We ran DFT (PBEsol) on monoclinic FeCoPt (C2/m) (+3% (100) biaxial strain) and found that its maximum first-shell bond length around iron is 2.721 Å and its strain along the (100) plane normal is -2.260 %.